Simulation summary

InGaP2 covered by Mg0.6Al0.4O1.2 by r2SCAN with hybrid band edges (remark: a learned potential made the glass; this method failed its lab check) -> conduction-band edge of Mg0.6Al0.4O1.2 above that of InGaP2 1.667 eV, valence-band edge of InGaP2 above that of Mg0.6Al0.4O1.2 2.991 eV
InGaP2 covered by P0.7Sc0.3O2.2 by r2SCAN with hybrid band edges (remark: a learned potential made the glass; this method failed its lab check) -> conduction-band edge of P0.7Sc0.3O2.2 above that of InGaP2 3.715 eV, valence-band edge of InGaP2 above that of P0.7Sc0.3O2.2 3.619 eV
WIr3 on AlGaN2 (000-1) by r2SCAN with HSE06 band edges (remark: this method failed its lab check) -> barrier height ΦBn 1.90 eV, barrier height ΦBp 2.28 eV
ML WSe2/Pd (111) interface by r2SCAN+rVV10 with HSE06 band edges (remark: this method failed a lab check: a barrier's change between two contacts, against spectra) -> barrier height ΦBn 1.128 eV, barrier height ΦBp 0.622 eV
Cd on BeTe (110) by r2SCAN with HSE06 band edges (remark: this method failed a lab check: a barrier's change between two contacts on one III–V crystal; this method failed a lab check: a barrier's change between two nitrides or other such compounds on Si or Ge) -> barrier height ΦBn 1.92 eV, barrier height ΦBp 0.49 eV
rhombohedral Ga2O3 (01-12) covered by cubic Ra (100) by r2SCAN+rVV10 with HSE06 band edges (remark: this method failed a lab check: a barrier's change between two metals on one substrate) -> barrier height ΦBn 0.51 eV, barrier height ΦBp 4.12 eV
Ca2N on β-Ga2O3 (001) by r2SCAN with HSE06 band edges (remark: this method failed its lab check) -> barrier height ΦBn -0.05 eV, barrier height ΦBp 4.24 eV
amorphous Nb0.9Mg0.1O2.01N0.22 on GaN by r2SCAN with hybrid band edges (remark: a learned potential made the glass; this method failed a lab check: barrier for electrons) -> conduction-band edge of Nb0.9Mg0.1O2.01N0.22 above that of GaN 0.626 eV
trigonal ZrSe2 (0001) covered by cubic Ir2P (111) by r2SCAN+rVV10 with HSE06 band edges (remark: this method failed a lab check: a barrier's change between two metals on one substrate) -> barrier height ΦBn 0.14 eV, barrier height ΦBp 0.71 eV
Ni2Si on 3C-SiC (110) by r2SCAN with HSE06 band edges (remark: this method failed its lab check) -> barrier height ΦBn 0.69 eV, barrier height ΦBp 1.54 eV; vs experimental value: Ni2Si on SiC (4H): Schottky barrier for holes = 0.75 eV (Al-implanted p-type, 1e20 cm-3, annealed ohmic contact, thermionic field emission analysis, contact resistivity vs temperature); Ni2Si on SiC (6H): Schottky barrier for electrons = 1.3 eV (film, low-doped epitaxial layer)
Gd3Si5 on diamond (111) by r2SCAN with HSE06 band edges (remark: this method failed its lab check; 4f levels left out) -> barrier height ΦBn 4.01 eV, barrier height ΦBp 1.29 eV
6H SiC (10-10) covered by orthorhombic V2B3 (010) by r2SCAN+rVV10 with HSE06 band edges (remark: this method failed a lab check: a barrier's change between two metals on one substrate) -> barrier height ΦBn 1.53 eV, barrier height ΦBp 1.38 eV
P4/mmm NbRu(101) on Pna21 BeSiN2(010) by r2SCAN+rVV10 with HSE06 band edges (remark: this method failed a lab check: a barrier's change between two metals on one substrate) -> barrier height ΦBn 3.41 eV, barrier height ΦBp 3.09 eV
Pnma SrNbO3(010) on I4/m Ga2Te5(121) by r2SCAN+rVV10 with HSE06 band edges (remark: this method failed a lab check: a barrier's change between two metals on one substrate) -> barrier height ΦBn 0.12 eV, barrier height ΦBp 1.38 eV
RhSi on GaP (110) by r2SCAN with HSE06 band edges (remark: this method failed a lab check: a barrier's change between two contacts on one III–V crystal; this method failed a lab check: a barrier's change between two nitrides or other such compounds on Si or Ge) -> barrier height ΦBn 1.25 eV, barrier height ΦBp 0.99 eV
ML phosphorene/Ru (10-10) interface by r2SCAN+rVV10 with HSE06 band edges (remark: the sheet didn't stay whole; this method failed a lab check: a barrier's change between two contacts, against spectra) -> barrier height ΦBn 0.548 eV, barrier height ΦBp 0.969 eV
PtGa2 on diamond (110) by r2SCAN with HSE06 band edges (remark: this method failed its lab check) -> barrier height ΦBn 4.22 eV, barrier height ΦBp 1.08 eV
PdSb2 on 4H-SiC (0001) by r2SCAN with HSE06 band edges (remark: this method failed its lab check) -> barrier height ΦBn 1.57 eV, barrier height ΦBp 1.57 eV
V3Si on 3C-SiC (001) by r2SCAN with HSE06 band edges (remark: this method failed its lab check) -> barrier height ΦBn 0.26 eV, barrier height ΦBp 1.96 eV
Ho on AlN (000-1) by r2SCAN with HSE06 band edges (remark: this method failed its lab check; 4f levels left out) -> barrier height ΦBn 1.78 eV, barrier height ΦBp 3.83 eV
La (111)/YOF (0001) (rhombohedral oxyfluoride structure) stack by r2SCAN+rVV10 with HSE06 band edges -> barrier height ΦBn 1.61 eV
Ir(001) on ZrO2-ended BaZrO3(001) (cubic perovskite structure) by r2SCAN+rVV10 with HSE06 band edges -> barrier height ΦBn 2.22 eV
H_i at the CoSi2(001)/Si0.5Ge0.5(001) interface, 1.62×10¹⁴ per cm² by r²SCAN (remark: a nearly equal site gives another shift; an idealized interface; this method failed its lab check) -> electron SBH 0.51 eV, p-type Schottky barrier height 0.09 eV
Mg2Cu on 4H-SiC (0001) by r2SCAN with HSE06 band edges (remark: this method failed its lab check) -> barrier height ΦBn 1.59 eV, barrier height ΦBp 1.54 eV